{"compound": "CsAgAu2S2", "space_group": "C2/m", "method": "r2SCAN+rVV10", "magnetic moment per atom [μB per atom]": 0.00}